W at the Σ13 (431)[-111] symmetric tilt grain boundary in bcc Mo (X_Mo substitutional at the GB, distance to GB plane 3.5 Å, one X atom per 1.01 nm²) was studied in r2SCAN (remark: this method missed its lab check), where its segregation energy from a substitutional site in bulk Mo (negative if bound) equals 0.02 eV.